Calculated properties

| formula | space group | case | theory | remark | result |
|---|---|---|---|---|---|
| oxygen interstitial close to the SiO2/Si3N4 interface | - | 0.5 Å from interface 1 in a-Si3N4, bonded to 2 Si for q = +1 and to 2 Si for q = -2 | HSE06 hybrid DFT | one site in one model; the defect moves or rebonds away from this site; its depth differs with its charge; this method missed its lab check; includes rebonding | vertical level above valence band of amorphous Si3N4 (charge -1 to -2) 4.16 eV; relaxation energy after the vertical transition (charge -1 to -2) 2.32 eV; vertical level above valence band of amorphous Si3N4 (charge -2 to -1) 0.23 eV; relaxation energy after the vertical transition (charge -2 to -1) 1.61 eV; mass-weighted displacement ΔQ between the charge states (-1/-2) 6.4 amu^½ Å |
| F-atom loss on electron ionization of gaseous RuHF2 (products: RuHF⁺ + F + 2 e⁻) | - | - | CCSD(T)//ωB97X-D3(BJ) | not checked against measurements | thermochemical threshold energy at 0 K 13.77 eV |
| reaction W((CH3)3CN)(N(CH3)2)2* → W((CH3)3CN)(N(CH3)2)* + N(CH3)2* on W(110) | - | - | harmonic transition-state theory on rev-vdW-DF2 | this method missed its lab check on barriers | log10 of the forward rate constant in s⁻¹ (200 °C) 2.7; log10 of the forward rate constant in s⁻¹ (300 °C) 4.6; log10 of the forward rate constant in s⁻¹ (400 °C) 6.0; log10 of the backward rate constant in s⁻¹ (300 °C, per site at unit coverages) -0.4 |
| Cl occupying the oxygen site in amorphous 3:1:1 In-Ga-Zn oxide | - | O position with first-shell In at 2.06, 2.06, 2.17 Å in the undefected host, E_F at the CB minimum, (1/2)Cl2 and (1/2)O2 as energy references | r2SCAN meta-GGA | a learned potential made the glass; not checked against measurements; one site in one model; includes a lasting rearrangement of the glass | formation energy (charge -1) 2.29 eV |
| wurtzite GaN with Sc on 50% of the cation sites | - | (0001) film at -3% biaxial strain, one quasi-random Ga24Sc24N48 cell | r²SCAN+rVV10 | - | mean Born effective charge of Ga (perpendicular to c) 2.72 e; mean Born effective charge of Ga (along c) 2.83 e; mean Born effective charge of Sc (perpendicular to c) 3.08 e; mean Born effective charge of Sc (along c) 3.20 e; mean Born effective charge of N (perpendicular to c) -2.90 e; mean Born effective charge of N (along c) -3.01 e |
| vacant O site in amorphous Ga–Zn oxide (Ga:Zn = 5:1) | - | 174-atom supercell, sample 4 | r²SCAN + transition-state theory | a learned potential made the glass; not checked against measurements | log10 of the defect's diffusivity in cm²/s (at 100 °C, Fermi level at the conduction band minimum, with trapping at charge 0) -31.9; log10 of the defect's diffusivity in cm²/s (at 200 °C, Fermi level at the conduction band minimum, with trapping at charge 0) -25.1; log10 of the defect's diffusivity in cm²/s (at 300 °C, Fermi level at the conduction band minimum, with trapping at charge 0) -20.7; log10 of the defect's diffusivity in cm²/s (at 400 °C, Fermi level at the conduction band minimum, with trapping at charge 0) -17.6 |
| adsorbed layer of SiH3 on Si-terminated Mo5Si3(110) | - | cell cross-section 1.01 nm^2 | rev-vdW-DF2 | not checked against measurements; at best metastable in rev-vdW-DF2; a forced packing, past saturation | mean formation energy per adsorbate (9.9 per nm², against SiH4(g) and H2(g)) -0.03 eV |
| clean GaAs(111)A-2×2 | - | neutral Zn atom on Ga's site, 1.66 nm² cell | r²SCAN+rVV10 | this method missed its lab check; a carrier lies partly on the slab's underside | segregation energy from the fifth atomic layer to the top atomic layer (negative if favourable) -0.24 eV; segregation energy from the fifth atomic layer to the third atomic layer (negative if favourable) -0.10 eV |
| OH-terminated amorphous Al2O3 (7.2 OH nm⁻²) | - | F atom (bonded to Si, and to Al of the surface) of intact adsorbed SiMe3F, adsorbed at an areal density of 0.90/nm² | HSE06 ΔSCF on r²SCAN+rVV10 geometries | not checked against measurements; one small patch, and a learned potential made the glass; the surface is metastable, as it has a lower form | core-level F 1s binding-energy shift (relative to F bonded to Si in gaseous SiMe3F) 0.82 eV |
| NiAs-type IrSn | - | (11-20)-oriented single crystal, current in the (11-20) plane at 90° to [0001], completely diffuse boundary scattering at the surfaces | r²SCAN + a Boltzmann size-effect model | not checked against measurements; its bulk resistivity comes from a calculation that missed its lab check | square-wire resistivity at 295 K (5 nm wide) 26.9 μΩ cm; square-wire resistivity at 295 K (10 nm wide) 17.2 μΩ cm; square-wire resistivity at 295 K (20 nm wide) 12.4 μΩ cm |
| Co_Ni substitution at the Σ3 (112)[1-10] STGB in CsCl-type NiAl | - | segregant areal density 4.98 nm^-2 | LDA + Landauer transport | the same calculation in r2SCAN missed its lab check on pure metals' clean boundaries; the solute hardly binds there; the solute's site lies off the boundary plane; what a magnetic solute adds depends strongly on the functional; the functionals differ on the solute's moment; may not be converged; its magnetic state is unsure | specific resistance of one spin channel alone (spin up) 0.909 fΩ m²; specific resistance of one spin channel alone (spin down) 0.909 fΩ m² |
| pair of neutral Na and Pd atoms in vacuum | - | head-on approach along the lowest potential curve found, at the stated c.m. energy | scalar-relativistic r²SCAN | not checked against measurements | distance of closest approach (at 1 eV) 1.838 Å; distance of closest approach (at 3 eV) 1.686 Å; distance of closest approach (at 10 eV) 1.454 Å; distance of closest approach (at 30 eV) 1.224 Å; distance of closest approach (at 100 eV) 0.960 Å; distance of closest approach (at 300 eV) 0.720 Å |
| Mo(110) surface with a 1/2 ML (2×1) oxygen overlayer in threefold sites | - | F atom (bonded to W; one of 4 alike) of intact adsorbed WF6, adsorbed at an areal density of 0.89/nm² | PBEsol ΔSCF on r²SCAN+rVV10 geometries | its lab check passed, but had no case like this | core-level F 1s binding energy (from the Fermi level, calibrated to one measured line) 684.37 eV |
| commensurately strained Al0.5Ga0.5N on (0001) GaN | - | mean line of the regular Ga atoms inside the Al0.5Ga0.5N in a stack | r²SCAN ΔSCF on HSE06 geometries | one small model of the interface; the alloy is an ordered stand-in; includes this model's interface dipole | core-level Ga 2p binding-energy shift (relative to the mean line inside the GaN) 0.20 eV |
| pair of neutral Nb and Ta atoms in vacuum | - | for the lowest-energy unrestricted determinant found | scalar-relativistic MP2 | unlike r2SCAN's | net number of unpaired spins (1.6 Å apart) 0.00; net number of unpaired spins (1.8 Å apart) 0.00 |
| a-InZnO (In:Zn = 1:5) | - | nearest metal to an H on metal at interstitial H (charge -1) | r2SCAN meta-GGA | such values missed their lab check; a learned potential made the glass; most sites probably have a lower form | size of the quadrupole coupling C_Q of ⁶⁷Zn (mean over 8 sites where that is Zn) 21.6 MHz; size of the quadrupole coupling C_Q of ⁶⁷Zn (lowest of 8 sites where that is Zn) 7.9 MHz; size of the quadrupole coupling C_Q of ⁶⁷Zn (highest of 8 sites where that is Zn) 29.8 MHz; scatter (1σ) of the size of the quadrupole coupling C_Q of ⁶⁷Zn (over 8 sites where that is Zn) 7.7 MHz |
| 4-layer stack of InSe in AbbA BaaB AbbA BaaB stacking | - | stacking written from the bottom layer up, anion sites capitalized | DFT-LDA | not checked against measurements; the LDA lacks long-range dispersion | interlayer binding energy (per interface) 9.81 meV/Å² |
| reaction CH3C(CH3)CHC(CH3)CH3* → Hdmpd* + H* on Ru(0001) | - | Hdmpd: 2,4-dimethyl-1,3-pentadiene | optB88-vdW//rev-vdW-DF2 | not checked against measurements | reaction energy (each species adsorbed separately) -0.38 eV |
| monoclinic HfO2 | P21/c | interstitial H next to interstitial H, net spin 1 μB at charge +1 and 0 μB at charge 0, in a metastable form at charge +1 | r2SCAN meta-GGA | one charge is never the lowest (negative U); such values missed their lab check | relaxation energy (charge 0, from the geometry of charge +1) 4.15 eV |
| a-InGaZnO (In:Ga:Zn = 2:1:3) | - | O atom (bonded to 1 In, 1 Ga and 2 Zn; 3.01 Å from the defect) at an O vacancy (charge +2; the missing O was bonded to 2 In, 1 Ga and 1 Zn; nearest metals In at 2.4 Å, In at 2.5 Å, Zn at 2.6 Å, Ga at 2.8 Å and Zn at 2.9 Å) | HSE06 on r²SCAN geometries | such values missed their lab check; a learned potential made the glass; the sign means little, as η is near 1 | quadrupole coupling C_Q of ¹⁷O -1.54 MHz |
| an isolated pair of neutral C and F atoms | - | lowest electronic state found, spin-unrestricted | scalar-relativistic ωB97M-V | unlike r2SCAN's | net number of unpaired spins (0.05 Å apart) 1; net number of unpaired spins (0.15 Å apart) 1 |
| H atom transfer from adsorbed HN(CH3)2 to the Al-terminated Al3Ti(110) surface, leaving N(CH3)2* | - | - | r²SCAN+rVV10//rev-vdW-DF2 | not checked against measurements | reaction energy (each species adsorbed separately) -0.11 eV |
| the gas-phase dissociative electron attachment e⁻ + Sn(nBu)Cl3 → SnCl3⁻ + nBu | - | - | B2GP-PLYP-D3(BJ)//ωB97X-D3(BJ) | not checked against measurements | thermochemical threshold energy at 0 K -1.27 eV |
| alpha-cristobalite SiO2 (101) surface, single silanol coverage 4.9 /nm² | - | reaction O-H* + SiMe3(OEt) → O-SiMe2(OEt)* + CH4 (first ligand exchange), periodic surface cell, 1.63 nm² | rev-vdW-DF2//r²SCAN+rVV10 | r2SCAN+rVV10 missed its lab check on barriers | activation barrier (from the adsorbed state) 1.94 eV; transition-state energy (relative to the separated reactants) 1.12 eV; reverse barrier (from the adsorbed products) 3.12 eV; overall barrier (largest rise from any state to a later one, desorption included) 1.94 eV |